DFT (r2SCAN) run on orthorhombic Y2ScAu (space group No. 44), (010) slab, 10.2 Å film finished: ⟨d_NN⟩ = 2.909 Å, slab thickness between the outermost nuclei = 8.185 Å, shortest interatomic distance = 2.756 Å
DFT (r2SCAN) run on tetragonal CoCu3Al4 (space group No. 123), (110) slab, 10.3 Å film finished: ⟨d_NN⟩ = 2.502 Å, slab thickness between the outermost nuclei = 8.408 Å, shortest interatomic distance = 2.426 Å